DFT results

compound & space group & case & method & remark & result \\
\hline
CoHfB & P$\bar{6}$2m & - & PW91 & doubtful: it includes the strain energy of another functional's geometry & formation energy -0.65 eV/atom \\
MoWSSe$_{3}$ & P3m1 & Vac$_{\mathrm{Mo}}^{0}$ center, 24-atom supercell at -2% (0001) epitaxial strain & PBE+D3(BJ) & - & mean outward shift of the defect site's first shell of neighbours -0.097 Å; largest shift of a host atom 0.105 Å \\